Calculated properties

Within r2SCAN, MnCoAs (space group F-43m, no. 216) is found to have a formation energy of -0.2 eV/atom. Si5As6H2 (space group I-43m, no. 217) was studied in r²SCAN, of the electrons alone, at long wavelengths, where its birefringence equals 0.000 and its refractive index equals 2.841. ordered Rb2Mg1.5Hg1.5Te4 (space group I222, no. 23) was studied in r²SCAN+rVV10, where its volume equals 36 Å³/atom. Within r²SCAN+rVV10, the (011) surface of TlBi2SbTe2I6 (space group C2) is found to have a surface energy of 0.2 J/m2. Within GW (G0W0@r²SCAN), Be2AlVO6 (space group Cm, no. 8) is found to have a calculated band gap of 1.8 eV. delafossite CuCoO2 (element: Cu) was studied in r²SCAN, harmonic, where its root-mean-square displacement of Cu along one axis at 298 K by r2SCAN equals 0.086 Å. As measured, YScO3 (cubic sesquioxide, Ia-3) has a thermal conductivity of 4.1 W/(m K) (single crystal, undoped). YScO3 (space group R-3) (temperature: 300, grain: 20) was studied in Boltzmann equation in PET-MAD, on a structure that the potential relaxed and DFT didn't, where its mean lattice thermal conductivity at 300 K by the Boltzmann equation in a learned potential equals 9.72 W/(m K), its lattice thermal conductivity in its best direction at 300 K by the Boltzmann equation in a learned potential equals 9.80 W/(m K), its lattice thermal conductivity in its worst direction at 300 K by the Boltzmann equation in a learned potential equals 9.68 W/(m K), its ratio of the best direction's lattice thermal conductivity to the worst's at 300 K by the Boltzmann equation in a learned potential equals 1.01, its mean lattice thermal conductivity with one isotope of each element at 300 K by the Boltzmann equation in a learned potential equals 9.73 W/(m K) and its mean width of the phonons, as a share of their frequency, at 300 K by the Boltzmann equation in a learned potential equals 1.72 %. TlAgBi2SnS5 (space group R3m, no. 160) was studied in r²SCAN+rVV10, where its density equals 6.87 g/cm³, its energy above competing phases equals 32 meV/atom and its cohesive energy equals 3.36 eV/atom.